Computed values

crystal  case  method  remark  E_rel (q = +2, from the q = +1 geometry) [eV]  Huang–Rhys factor S for relaxation in charge state +2 from the geometry of charge state +1  effective phonon energy at charge +2, +2/+1 configuration coordinate [meV]  E_rel (q = +1, from the q = +2 geometry) [eV]  Huang–Rhys factor S for relaxation in charge state +1 from the geometry of charge state +2  effective phonon energy at charge +1, +2/+1 configuration coordinate [meV]
α-alumina  yttrium-vacancy pair (Y(Al)–V(O)), M_tot = 0 μ_B at q = +2, M_tot = 1 μ_B at q = +1, metastable state at q = +2  r2SCAN  such values missed their lab check  1.35  21  54  1.36  21  56